Compound  Method  Remark  Static dielectric constant
SiBPOx glass (Si:B:P = 47:34:19)  r2SCAN meta-GGA  a learned potential made the glass  3.92
LaHfYOx glass (La:Hf:Y = 50:45:5)  r2SCAN meta-GGA  a learned potential made the glass  22.2
LaHfAlTiOx glass (La:Hf:Al:Ti = 38:27:20:15)  r2SCAN meta-GGA  a learned potential made the glass  22.6
Ge–Te–Se glass (39 at.% Ge, 13 at.% Te and 48 at.% Se)  r2SCAN meta-GGA  a learned potential made the glass  13.8